In2BiSbS2 (Cm), -3% uniaxial strain along [010] by vdW-DF3-opt1 → strain energy 4.149 meV atom⁻¹, uniaxial stress σ (positive in tension) -1.581 GPa
CdBeZn2S4 (P3m1), +4.5% shear strain between [1-100] and [0001] by GGA-PBEsol → strain energy 3.068 meV atom⁻¹, shear stress 1.135 GPa
monoclinic ordered Si₀.₅Ge₀.₂₅Sn₀.₂₅ (Cm), uniaxial strain ε = -0.5% along [010] by r²SCAN → strain energy 0.218 meV atom⁻¹, uniaxial stress σ (positive in tension) -0.578 GPa
tetragonal CuGa₂AsS₂ (I4̄m2), uniaxial strain ε = +2% along [100] by PBEsol+D3(BJ) → strain energy 2.413 meV atom⁻¹, uniaxial stress σ (positive in tension) 2.006 GPa